DFT results

Ruddlesden-Popper Ba2SnO4 in I4/mmm (+1% uniaxial strain along [001], other dimensions held) was studied in rigid-ion Morse (force field), where its energy relative to the unstrained cell equals 0.907 meV/atom and its uniaxial stress, positive in tension equals 1.733 GPa. Within DFT (r2SCAN), magnesium selenide in P42/mnm (+1.6% biaxial (100) strain at constant perpendicular cell length) is found to have an energy relative to the unstrained cell of 4.491 meV/atom and a mean in-plane stress, positive in tension of 1.600 GPa. ScGa2AlN4 in P-4m2 (-3% biaxial strain in the (110) plane, other dimensions held) was studied in optB88-vdW, where its energy relative to the unstrained cell equals 27.08 meV/atom and its mean in-plane stress, positive in tension equals -12.54 GPa. Within r2SCAN+rVV10, Cu2GaInSe2Te2 in C2 (under biaxial strain of +3% in the (001) plane) is found to have an energy relative to the unstrained cell of 15.23 meV/atom and a mean in-plane stress, positive in tension of 3.101 GPa. Within DFT (r2SCAN), copper nitride in Pm-3m (+3% [111] uniaxial strain) is found to have an energy relative to the unstrained cell of 2.139 meV/atom and a uniaxial stress, positive in tension of 1.731 GPa. Within rVV10, Sb2Se2Te in R3m (-3% [0001] uniaxial strain) is found to have an energy relative to the unstrained cell of 3.123 meV/atom and a uniaxial stress, positive in tension of -1.125 GPa. alpha-mercury sulfide (+1.5% [0001] uniaxial strain) was studied in r2SCAN+D3(BJ), where its energy relative to the unstrained cell equals 0.637 meV/atom and its uniaxial stress, positive in tension equals 0.595 GPa. Within SCAN, hexagonal chromium disilicide (under biaxial strain of -1.5% in the (0001) plane) is found to have an energy relative to the unstrained cell of 7.407 meV/atom and a mean in-plane stress, positive in tension of -7.281 GPa.